| Formula | Case | Theory | Remark | E_m of the Si–vacancy complex on Ru sites, ∥ [2-1-10] [eV] | E_m of the Si–vacancy complex on Ru sites, ∥ [01-10] [eV] | Migration activation energy E_m of interstitial(cy) Si parallel to [2-1-10] [eV] | Migration activation energy E_m of interstitial(cy) Si parallel to [01-10] [eV] |
|---|---|---|---|---|---|---|---|
| Si diffusion along the coincidence interface of Ru(0001) with Si-terminated 3C-SiC(111) | 4:3 lattice match, 30° rotation, strains of 1.4% and 1.4% in SiC | RPBE | the same calculation in r2SCAN missed its lab check; an idealized interface | 1.15 | 1.15 | 1.26 | 1.26 |